Computed values

At the HSE06 level, the (010) surface of baddeleyite-type TiO2 [P21/c] (9.7 Å film) shows an electron affinity (EA) of 1.74 eV. When TiO2 (phase not stated) is measured, the electron affinity is 3.9 eV.
At the HSE06 level, a sheet of AgAuCl4 shows a length of lattice vector a of 4.363 angstrom, a length of lattice vector b of 13.21 angstrom and a z_max − z_min of the atomic positions of 2.877 angstrom.
At the TM level, Heusler HfNi₂Al [Fm3̄m, no. 225] shows a density of electronic states g(E) within roughly 0.2 eV on either side of the Fermi level of 0.712 states/eV per atom and an average band velocity magnitude at EF of 3.721 10⁵ m/s.
At the PET-OMat-S (machine-learned potential) level, SnWMoSe3S3 [Cm] (remark: doubtful: it includes the strain energy of another functional's geometry) shows an E_form of -0.38 eV atom⁻¹.
At the Hartree-Fock level, a P substitutional on S (site 2 of 3) in La₃AgSnS₇ [P6₃, no. 173] (1-in-14 replacement) shows a cell spin magnetic moment of 1 μB and a maximum local spin moment of 0.381 μB.
According to r2SCAN, a Hg substitutional on In in AgZnInSe₃ [Cm, no. 8] (1-in-6 replacement) has an energy of substitution of 1.61 eV.
According to r2SCAN+SOC, CaPd₂In₇ (100) [I4/mmm, no. 139] (4.6 Å thick film) (remark: doubtful: it includes the strain energy of another functional's geometry) has a surface formation energy of 0.78 J/m2.
According to r2SCAN+rVV10, a thin film exposing the (110) face of HfAl (film thickness ~12 Å) has a WF of 3.29 eV.